Calculated properties

We ran OFR2 on tetragonal W<sub>2</sub>Ag<sub>2</sub>CuAl<sub>3</sub> in P4mm (remark: doubtful: the average over energy may be far from the value at the Fermi level itself, and can even change the other way) and found that its electronic density of states near the Fermi level (within about 0.4 eV) is 0.594 states/eV per atom.